hafnium titanium carbide (HfTi8C) (P63/mmc, #194)
functional: r2SCAN meta-GGA
volume: 17 Å³/atom